Calculated properties

Task: estimate the DD-PBE0 on HSE06 geometries result for a vacancy of Ga in zinc-blende GaAs [F-43m] (charge 0, spin 3/2, about C3v symmetry, nucleus: As with 3 Ga at 2.45 to 2.46 Å, 3.85 Å from the atom with the most spin, mean of 3 alike).
Answer: spin density integrated over the atom's Voronoi cell 0.350 electrons

Q: What does PBE0-D3(BJ) on r2SCAN+rVV10 geometries give for one Xe atom in densified SiO2 glass (at one supercell's bottleneck, ringed by 7 Si and 7 O atoms and centred 1.89 Å from the nearest atom of the empty host, with a closest Xe–O contact of 2.73 Å) (remark: not checked against measurements; the glass is a bond-switching model)?
A: The activation energy of permeability (peak of the lowest-barrier path across the glass, gas-phase reference) is 4.51 eV and the migration barrier from the lowest-energy site to the highest saddle point on the most favorable path through the glass is 3.84 eV.

Task: estimate the rev-vdW-DF2 result for the reaction RuOF4(g) + 2 H2O(g) → Ru(s) + 3/2 O2(g) + 4 HF(g) (remark: this method missed its lab check, putting depositions too far uphill).
Answer: ZPE-uncorrected reaction energy (electronic energies only) 2.55 eV, reaction Gibbs energy at 200 °C with all gaseous species at partial pressures of 1 bar 0.82 eV, reaction Gibbs energy at 300 °C with all gaseous species at partial pressures of 1 bar 0.49 eV and reaction Gibbs energy at 400 °C with all gaseous species at partial pressures of 1 bar 0.16 eV

Task: estimate the RPBE on r2SCAN geometries result for vacancy-mediated Si diffusion in hexagonal vanadium aluminum carbide (V2AlC) [P6_3/mmc] (substitutional on the Al site, paired with V_Al) (remark: the same calculation in r2SCAN missed its lab check; diffusion in real samples may be far faster).
Answer: Q with thermal equilibrium vacancies (relative to bulk Al) 3.28 eV

Q: What does B2GP-PLYP-D3(BJ)//ωB97X-D3(BJ) give for the gas-phase dissociative electron attachment e⁻ + SiH3(CH2SiMe3) → SiH2(CH2SiMe3)⁻ + H (remark: not checked against measurements)?
A: The thermochemical reaction threshold ΔE(0 K) is 2.64 eV.

Q: What does a collision-limit estimate on ωB97M-V//PBE0-D3(BJ) give for the gas-phase reaction Si(iBu)Cl3 → SiCl3 + iBu (remark: not checked against measurements)?
A: The log10 of an upper bound on the high-pressure rate constant in s⁻¹ at 200 °C is -22.6, the log10 of an upper bound on the high-pressure rate constant in s⁻¹ at 300 °C is -15.1 and the log10 of an upper bound on the high-pressure rate constant in s⁻¹ at 400 °C is -9.9.

Q: What does GGA-PBEsol give for rutile TiO2 with 1 Ca for Ti and 1 O vacancy in 16 formula units (lowest arrangement found, stress-free, space group Fmm2, the ideal rutile cell's axes a ≤ b) (remark: not checked against measurements; the rutile cell can't hold a distortion that may lower it; undoped rutile TiO2 comes out much too soft; includes local shifts around the defects)?
A: The polar displacement parallel to a averaged over titanium sites is 0.050 angstrom, the mean polar displacement Δ_Ti along b is 0.050 angstrom and the avg. Ti polar shift ∥ c is 0.000 angstrom.

Q: What does r2SCAN-D4//PBE0-D3(BJ) give for the gas-phase reaction RhCl(cod) + NH3 → Rh(NH2)(cod) + HCl (cod: 1,5-cyclooctadiene) (remark: not checked against measurements)?
A: The enthalpy change of the reaction at 298 K is 126.6 kJ mol⁻¹.

Task: estimate the r²SCAN result for a Zn atom (bonded to 4 O; 2.98 Å from the defect) at an O vacancy (charge 0; the missing O was bonded to 1 In and 1 Ga; nearest metals Ga at 1.6 Å, In at 1.7 Å, Ga at 2.8 Å, Zn at 3.0 Å and Ga at 3.7 Å) in a-InGaZnO (In:Ga:Zn = 1:4:1) (remark: such values missed their lab check; a learned potential made the glass).
Answer: ⁶⁷Zn NQCC (C_Q) 14.4 MHz and quadrupolar asymmetry parameter η_Q 0.82

Task: estimate the ωB97M-V//ωB97X-D3(BJ) result for the gas-phase dissociative electron attachment e⁻ + dmbd → CH3C(CH2)C(CH2)2 + H⁻ (parent molecule: 2,3-dimethyl-1,3-butadiene) (remark: not checked against measurements).
Answer: thermochemical reaction threshold ΔE(0 K) 3.06 eV

Task: estimate the harmonic transition-state theory on optB88-vdW//rev-vdW-DF2 result for the step Si3H8* + Cl* → SiH3SiH2SiH2* + HCl* on CoSi2(111) with Si termination (remark: the same calculation in rev-vdW-DF2 missed its lab check on barriers; an adsorbed state has a lower form, perhaps behind a barrier; a lower path, on which other bonds change too, may exist; a lower minimum lies just before the saddle; DFT didn't follow the whole path).
Answer: log10 k_fwd (s⁻¹ per site, unit coverages) at 200 °C 1.5, log10 k_fwd (s⁻¹ per site, unit coverages) at 300 °C 3.4 and log10 k_fwd (s⁻¹ per site, unit coverages) at 400 °C 4.7

Task: estimate the r2SCAN+rVV10 result for the Mo monomer at an A step (square microfacet) on Cu(111) (remark: the adatom is metastable, as it's lower once it enters or rearranges the surface).
Answer: minimum Cu distance at the step's foot 2.58 angstrom, Bader charge at the step's foot 0.46 e and magnitude of the Hirshfeld spin moment at the step's foot 3.64 μB